Compound & Symmetry & Theory & Reflectivity at 450 nm [%] & Reflectivity at 550 nm [%] & Reflectivity at 633 nm [%] & Reflectivity at 650 nm [%] \\
\hline
Ti-Cr-Rh compound Ti₃CrRh₂ & P4/mmm & r²SCAN & 50 & 49 & 53 & 54 \\
Hg₄Br (mercury bromide) & C2/m & r2SCAN+rVV10 & 48 & 44 & 44 & 45 \\
Sc-Ni-Zn compound Sc₃Ni₄Zn₄ & Immm & r²SCAN & 60 & 65 & 64 & 64 \\
Mg-Pt-Sn compound Mg₃Pt₁₂Sn & P4/mmm & r²SCAN & 64 & 64 & 65 & 64 \\
Ba-Pt-Au compound Ba₆PtAu₅ & Cmmm & r²SCAN & 32 & 30 & 31 & 33 \\
Cu-Al compound CuAl₄ & I4/m & r²SCAN & 81 & 74 & 75 & 76 \\
CaPt₃As (calcium platinum arsenide) & I4mm & r²SCAN & 55 & 51 & 54 & 55 \\
W-Co-Pt compound W₂CoPt & I4/mmm & r²SCAN & 57 & 57 & 62 & 63 \\
Fe-Co compound Fe₃Co & Pmma & r²SCAN & 51 & 53 & 55 & 55 \\
YNiC (yttrium nickel carbide) & P4₂/mmc & r²SCAN & 43 & 45 & 43 & 44 \\
Ca₃Pd₂Ge₄ (calcium palladium germanide) & C2/m & r²SCAN & 48 & 44 & 48 & 48 \\
Ag₃Br₃F & Cmcm & r2SCAN+rVV10 & 9 & 7 & 20 & 24 \\
CuPd₂S₄ (copper palladium sulfide) & Fd-3m & r²SCAN & 47 & 60 & 55 & 54 \\
Ca-Mg-Ag compound Ca₂MgAg₃ & P-3m1 & r²SCAN & 71 & 83 & 85 & 85 \\
ordered Sc₂CuGa₀.₅Al₀.₅ & R-3m & r²SCAN & 42 & 48 & 49 & 50 \\
Sc-Ni-Sn compound ScNi₂Sn₃ & I4/mmm & r²SCAN & 52 & 53 & 56 & 57 \\